A neutral S-on-Sn antisite in VSnS4 (P2/c) (24-atom cell) was studied in r2SCAN+D3(BJ), where its average outward displacement of the defect's nearest neighbors equals -0.083 angstrom and its maximum host-atom displacement Δr_max equals 0.331 angstrom.